When aqueous [Zr(C6H12NO3)(OH)(H2O)] (distorted octahedral, singlet, ligand bound by 3 alcohol O and 1 amine N; ligand, in any protonation state: triethanolamine) is calculated with ωB97M-V/SMD//B3LYP-D4 with no outer waters, the intrinsic atomic orbital charge on Zr is 1.68 e, the intrinsic atomic orbital charge on the triethanolamine ligand is -1.36 e, the intrinsic atomic orbital charge on the hydroxide ligand is -0.47 e, the intrinsic atomic orbital charge on the water ligand is 0.15 e and the intrinsic atomic orbital charge on the most positive H is 0.433 e. When aqueous [Zr(C4H5NO4)(OH)2(H2O)2] (pentagonal bipyramidal, singlet, ligand bound by 1 amine N and 2 carboxyl O; ligand, in any protonation state: iminodiacetate) is calculated with ωB97M-V/SMD//B3LYP-D4 with no outer waters, the intrinsic atomic orbital charge on Zr is 1.71 e, the intrinsic atomic orbital charge on the iminodiacetate ligand is -1.15 e, the mean intrinsic atomic orbital charge per hydroxide ligand is -0.46 e, the mean intrinsic atomic orbital charge per water ligand is 0.18 e and the intrinsic atomic orbital charge on the most positive H is 0.442 e.